{"formula": "low-density a-InGaZnO4 (ρ = 5.24 g/cm³)", "case": "Ga atom (bonded to 4 O; 3.85 Å from the defect) at an O vacancy holding one H (charge +1; as H on metal; the missing O was bonded to 2 Ga and 2 Zn; nearest metals Ga at 1.8 Å, Ga at 1.9 Å, Zn at 2.6 Å, Zn at 3.3 Å and Zn at 3.6 Å)", "xc": "r2SCAN", "remark": "such values missed their lab check; a learned potential made the glass", "⁷¹Ga C_Q [MHz]": 16.4, "asymmetry parameter η of the electric field gradient tensor": 0.43}